Computed values

CuPt-ordered InGaSb2 (space group R3m), -2.4% uniaxial strain along [0001]; PBE; strain energy E$_s$: 4.247 meV atom⁻¹; uniaxial normal stress (compression negative): -1.683 GPa
hexagonal Ti$_4$TeS$_3$ (space group P-6m2), +1.5% shear, axes [1-100] and [11-20]; MACE-MPA-0 (machine-learned potential); strain energy E$_s$: 0.675 meV atom⁻¹; τ: 0.891 GPa
rhombohedral GaInO$_3$ (space group R-3), +1.12% shear, axes [1-100] and [11-20]; PBE; strain energy E$_s$: 0.361 meV atom⁻¹; τ: 0.849 GPa
trigonal Pb$_3$S$_2$Se (space group P-3m1), under uniaxial strain of +1.5% in the [0001] direction, other dimensions fixed; PBE; strain energy E$_s$: 1.334 meV atom⁻¹; uniaxial normal stress (compression negative): 1.124 GPa
triclinic HfCuF$_6$ (space group P-1), +1.5% shear, axes [100] and [010]; PET-MAD-S 1.6 (machine-learned potential) (remark: doubtful); strain energy E$_s$: 0.223 meV atom⁻¹; τ: 0.348 GPa
tetragonal Y$_2$CsCAs (space group P4mm), -0.5% (001) biaxial strain; PET-MAD-S 1.6 (machine-learned potential); strain energy E$_s$: 0.560 meV atom⁻¹; average in-plane stress (σ$_{xx}$ + σ$_{yy}$)/2 (tensile > 0): -0.518 GPa
triclinic Ga$_4$Al$_2$P$_3$As$_3$ (space group P1), -2% [010] uniaxial strain; PET-MAD-S 1.6+D3(BJ) (machine-learned potential); strain energy E$_s$: 3.089 meV atom⁻¹; uniaxial normal stress (compression negative): -2.330 GPa
tetragonal SiGe (space group I-4m2), +3% [110] uniaxial strain; Tersoff (force field); strain energy E$_s$: 6.398 meV atom⁻¹; uniaxial normal stress (compression negative): 3.234 GPa
NbW3Se8 (space group Imm2), +1.5% shear strain between [001] and [010]; PBE+D3(BJ); strain energy E$_s$: 0.297 meV atom⁻¹; τ: 0.310 GPa
trigonal GST147, -1% (0001) biaxial strain; rVV10; strain energy E$_s$: 1.409 meV atom⁻¹; average in-plane stress (σ$_{xx}$ + σ$_{yy}$)/2 (tensile > 0): -0.690 GPa
VHfCN (space group P4/mmm), +2% biaxial strain in the (001) plane; MACE-MPA-0 (machine-learned potential); strain energy E$_s$: 14.32 meV atom⁻¹; average in-plane stress (σ$_{xx}$ + σ$_{yy}$)/2 (tensile > 0): 10.05 GPa
alpha-quartz silicon(IV) oxide (space group P3$_2$21), +1.5% [0001] uniaxial strain; PBEsol; strain energy E$_s$: 0.631 meV atom⁻¹; uniaxial normal stress (compression negative): 1.347 GPa
Si3Ge5 (space group Pmm2), -1.5% biaxial strain in the (100) plane; Tersoff (force field); strain energy E$_s$: 5.869 meV atom⁻¹; average in-plane stress (σ$_{xx}$ + σ$_{yy}$)/2 (tensile > 0): -2.975 GPa
In2Al3As5 (space group C2), +2% biaxial strain in the (001) plane; SevenNet-l3i5+D3(BJ) (machine-learned potential); strain energy E$_s$: 5.896 meV atom⁻¹; average in-plane stress (σ$_{xx}$ + σ$_{yy}$)/2 (tensile > 0): 1.874 GPa
tetragonal FeMnTi$_2$ (space group P4/mmm), +1.5% (001) biaxial strain; CHGNet 0.3.0 (machine-learned potential); strain energy E$_s$: 3.829 meV atom⁻¹; average in-plane stress (σ$_{xx}$ + σ$_{yy}$)/2 (tensile > 0): 3.130 GPa
monoclinic Ru$_5$Nb$_3$MoTi (space group Pm), under uniaxial strain of +3% in the [100] direction, other dimensions fixed; MACE-MPA-0 (machine-learned potential); strain energy E$_s$: 13.21 meV atom⁻¹; uniaxial normal stress (compression negative): 8.610 GPa
wurtzite gallium(III) antimonide, under uniaxial strain of +2.4% in the [11-20] direction, other dimensions fixed; PBEsol; strain energy E$_s$: 4.281 meV atom⁻¹; uniaxial normal stress (compression negative): 2.109 GPa
monoclinic ZrHfCN (space group Cm), +0.8% [100] uniaxial strain; PET-OMAD-S (machine-learned potential); strain energy E$_s$: 0.790 meV atom⁻¹; uniaxial normal stress (compression negative): 2.643 GPa
monoclinic Al$_3$Ag (space group C2/m), -0.8% (001) biaxial strain; SevenNet-l3i5 (machine-learned potential); strain energy E$_s$: 0.327 meV atom⁻¹; average in-plane stress (σ$_{xx}$ + σ$_{yy}$)/2 (tensile > 0): -0.387 GPa
PdPtSe$_2$S$_2$, 2D form, uniaxial Δa/a$_0$ = +1.5%, with a the shortest lattice vector; MACE-MPA-0 (machine-learned potential); strain energy E$_s$: 2.287 meV atom⁻¹; uniaxial stress as force per unit width (positive for tension): 0.895 N/m
HfZr2N3 (space group P-3m1), -0.5% uniaxial strain along [11-20]; PET-OMat-S (machine-learned potential); strain energy E$_s$: 0.364 meV atom⁻¹; uniaxial normal stress (compression negative): -1.989 GPa
CsCl-type rubidium iodide (space group Pm-3m), -1% (001) biaxial strain; PBE; strain energy E$_s$: 0.827 meV atom⁻¹; average in-plane stress (σ$_{xx}$ + σ$_{yy}$)/2 (tensile > 0): -0.295 GPa
monoclinic Ti$_3$HfO$_8$ (space group C2/m), +3.6% shear, axes [001] and [010]; CHGNet 0.3.0+D3(BJ) (machine-learned potential); strain energy E$_s$: 3.954 meV atom⁻¹; τ: 3.209 GPa
monoclinic NiCo$_3$Si$_4$ (space group P2$_1$), +1.5% (100) biaxial strain; PBE; strain energy E$_s$: 5.174 meV atom⁻¹; average in-plane stress (σ$_{xx}$ + σ$_{yy}$)/2 (tensile > 0): 5.058 GPa